Computed values

Ni3Si (space group Pm-3m), Cr substituting for Si, 1 in 8
functional: GGA-PBEsol
lattice constant a: 3.465 Å
mean distance from the doped site to its 12 nearest neighbours: 2.451 Å
change in volume per atom: 0.328 %

B3ReU (space group P63/mmc), substitutional strontium impurity at the uranium site, 1 of 6 replaced
functional: r²SCAN
lattice constant a: 5.095 Å
lattice constant c: 5.104 Å
mean distance from the doped site to its 12 nearest neighbours: 2.721 Å
change in volume per atom: 1.464 %

N3Sc2Y (space group Pmmn), substitutional carbon impurity at the nitrogen site (next to 4 Sc and 2 Y), C doping level: 2.78%
functional: r²SCAN
lattice constant a: 3.268 Å
lattice constant b: 4.665 Å
lattice constant c: 9.862 Å
mean distance from the doped site to its 6 nearest neighbours: 2.339 Å
change in volume per atom: 0.335 %

AgNi2Sn4 (space group R-3m)
functional: GGA-PBEsol
lattice constant a: 4.217 Å
lattice constant c: 26.53 Å

GaN5Sc3Y (space group Imm2)
functional: HSE
lattice constant a: 3.198 Å
lattice constant b: 4.577 Å
lattice constant c: 15.96 Å
density: 5.165 g/cm³
mean distance to the nearest neighbour: 2.214 Å
mean distance from Ga to its 6 nearest neighbours: 2.245 Å

MgCuSnS4 (space group Imma)
functional: r²SCAN
lattice constant a: 7.235 Å
lattice constant b: 7.449 Å
lattice constant c: 10.31 Å

L10 IrNb, substitutional tungsten impurity at the iridium site, 1 of 16 replaced
functional: r²SCAN
lattice constant a: 2.873 Å
lattice constant c: 3.870 Å
mean distance from the doped site to its 12 nearest neighbours: 2.885 Å
change in volume per atom: 0.806 %

ordered Ba0.5Ca0.5As (space group P-6m2)
functional: HSE
lattice constant a: 4.779 Å
lattice constant c: 6.371 Å
density: 4.312 g/cm³
mean distance to the nearest neighbour: 2.862 Å
mean distance from As to its nearest neighbour: 2.525 Å